First-principles data

According to DFT-PBEsol, tin solute at the Σ3[1-10](111) symmetrical tilt grain boundary in body-centered cubic molybdenum (A = 0.69 nm² per solute) (remark: the same calculation in r2SCAN missed its lab check) has a segregation energy from a substitutional site in bulk Mo (negative if bound) (most stable site) of -0.99 eV.